O-site N in amorphous Ga-Zn mixed oxide ([Ga]:[Zn] = 1:2), at an O site originally bonded to Ga at 1.89 Å, Zn at 1.96 Å, Zn at 2.01 Å, Zn at 2.02 Å / DD-PBE0 (remark: a learned potential made the glass; not checked against measurements, and a related check on crystals missed; a single hole may be bound too weakly; one site in one model) / U_eff -0.19 eV
bcc Mo(100) surface with one Si adatom per surface cell, 159 Å² surface cell / r2SCAN + Boltzmann transport (remark: this method missed its lab check; the bare face reconstructs in this cell) / complement of the specularity parameter, 1 - p (0 for specular scattering) 0.738 / resistivity size-effect coefficient per surface, Δρ × t, thick-film limit 9.44 μΩ cm nm / σ$_{diff}$ per defect 16.5 Å² / Δ(ρt) relative to the clean surface, per defect per nm² 2.12 μΩ cm nm
scandium–rhenium neutral-atom pair in isolation, lowest electronic state found, classical scattering by the repulsive part of the potential, Re striking Sc at rest, by laboratory energy / scalar-relativistic r2SCAN (remark: not checked against measurements) / nuclear stopping power per unit atomic number density at 514 eV 640 eV Å² / nuclear stopping power per unit atomic number density at 1543 eV 1260 eV Å² / nuclear stopping power per unit atomic number density at 5142 eV 2390 eV Å² / nuclear stopping power per unit atomic number density at 15426 eV 3810 eV Å²
H-transfer step from adsorbed AlHBr to the W(110) surface, AlHBr* → AlBr* + H* / r2SCAN+rVV10//rev-vdW-DF2 (remark: this method puts whole depositions too far uphill) / energy change of the surface reaction, each species adsorbed on its own -0.22 eV
H interstitial near the amorphous SiO$_{2}$/amorphous InGaZnO$_{4}$ interface, 1.9 Å into the amorphous InGaZnO4 from interface 2, bonded to 1 O at charge +1, bonded to 1 Zn at charge -1 / hybrid DFT (HSE06) (remark: one site in one model; shallow levels aren't counted) / charge state stable throughout the band gap of amorphous InGaZnO$_{4}$ 1 e
p(2×2)-O/Ir(111) (0.25 ML, fcc hollow), intact adsorbed Cl2, coverage 0.98 per nm² / r2SCAN on r2SCAN+rVV10 geometries (remark: at best metastable, as a reacted form is lower) / work function after adsorption 6.13 eV
gaseous Fe(C4H6)(CO)2, name: (butadiene)dicarbonyliron / ωB97M-V//ωB97X-D3(BJ) (remark: not checked against measurements) / VDE (anion) 1.90 eV
splitting of adsorbed SiC into C and Si adatoms on Al/Rh-terminated RhAl(110) / r2SCAN+rVV10//rev-vdW-DF2 (remark: the same calculation in rev-vdW-DF2 missed its lab check; the saddle has no imaginary mode on a rigid slab) / activation energy from the adsorbed reactant 0.79 eV